Formula, Symmetry, System, Theory, Result
AgBiO2, R-3m, +1% biaxial strain in the (0001) plane, DFT (PBE), lowest zone-center optical phonon frequency (negative if imaginary) 26.68 cm⁻¹; mean electronic dielectric constant ε_∞ 6.402; static refractive index n(0) averaged over directions 2.530; refractive index difference n_e − n_o -0.300
Zn4S3Se, P3m1, -, DFT (PBEsol), lowest zone-center optical phonon frequency (negative if imaginary) 45.81 cm⁻¹; mean electronic dielectric constant ε_∞ 6.347; static refractive index n(0) averaged over directions 2.519
2H-WSe₂, -, -, GFN1-xTB (tight binding), lowest zone-center optical phonon frequency (negative if imaginary) 23.74 cm⁻¹
CdO, -, 2D form, DFT (PBEsol), lowest zone-center optical phonon frequency (negative if imaginary) 73.05 cm⁻¹
Si₂GeSn, #115, "biaxially strained by +2% in the (001) plane, cell otherwise fixed", PET-MAD-S 1.6 (machine-learned potential), lowest zone-center optical phonon frequency (negative if imaginary) 91.93 cm⁻¹
Zn₂SeTe, #156, [0001] axis strained uniaxially by +3%, SevenNet-l3i5 (machine-learned potential), lowest zone-center optical phonon frequency (negative if imaginary) 49.15 cm⁻¹
NaScN₂I₂, #127, -, PET-OMat-S (machine-learned potential), lowest zone-center optical phonon frequency (negative if imaginary) 26.37 cm⁻¹
CdSe, -, sheet, DFT (PBEsol), lowest zone-center optical phonon frequency (negative if imaginary) 49.59 cm⁻¹
CoAl3, Pm-3m, +2.4% uniaxial strain along [111], SevenNet-l3i5 (machine-learned potential), lowest zone-center optical phonon frequency (negative if imaginary) 111.7 cm⁻¹
Li₂PbSi, #194, -, MACE-MPA-0 (machine-learned potential), lowest zone-center optical phonon frequency (negative if imaginary) -92.50 cm⁻¹
Ga3PAsSb, Cm, -, PET-OMat-S+D3(BJ) (machine-learned potential), lowest zone-center optical phonon frequency (negative if imaginary) 43.22 cm⁻¹
VS₂, -, "2D form, constrained to the TaS₂ lattice", WC, lowest zone-center optical phonon frequency (negative if imaginary) 62.40 cm⁻¹
YScSi2O7, C2, "+3.6% biaxial strain in the (001) plane, other dimensions held", DFT (r2SCAN), lowest zone-center optical phonon frequency (negative if imaginary) 112.2 cm⁻¹; mean electronic dielectric constant ε_∞ 3.218; static refractive index n(0) averaged over directions 1.794
La₂YAlO₆, #156, -, SevenNet-l3i5 (machine-learned potential), lowest zone-center optical phonon frequency (negative if imaginary) -204.6 cm⁻¹
Bi3Sb5, R3m, -, SevenNet-l3i5 (machine-learned potential), lowest zone-center optical phonon frequency (negative if imaginary) 33.21 cm⁻¹
Nb₂TiRe, #10, "(001) biaxial strain, ε = +2.4%", DFT (PBEsol), lowest zone-center optical phonon frequency (negative if imaginary) 138.7 cm⁻¹
chalcopyrite AgInTe₂, -, -, PBE+D3, lowest zone-center optical phonon frequency (negative if imaginary) 20.60 cm⁻¹
MgMnSb₂, #129, -, PET-OMat-S (machine-learned potential), lowest zone-center optical phonon frequency (negative if imaginary) -53.53 cm⁻¹
Al₂SnO₅, #63, -, rigid-ion Morse (force field), lowest zone-center optical phonon frequency (negative if imaginary) 92.78 cm⁻¹
NbPO5, P4/nmm, -, PET-OMat-S (machine-learned potential), lowest zone-center optical phonon frequency (negative if imaginary) -27.63 cm⁻¹
Cu₃TeS₃Cl, #160, -, DFT (r2SCAN), lowest zone-center optical phonon frequency (negative if imaginary) 61.13 cm⁻¹
Ag₃Ni₃Sn₂, #115, -, MACE-MPA-0 (machine-learned potential), lowest zone-center optical phonon frequency (negative if imaginary) 26.42 cm⁻¹
ZrNb₂Si₃O₁₂, #1, -, SevenNet-l3i5+D3(BJ) (machine-learned potential), lowest zone-center optical phonon frequency (negative if imaginary) 37.10 cm⁻¹
BN, #187, -, GFN1-xTB (tight binding), lowest zone-center optical phonon frequency (negative if imaginary) 10.15 cm⁻¹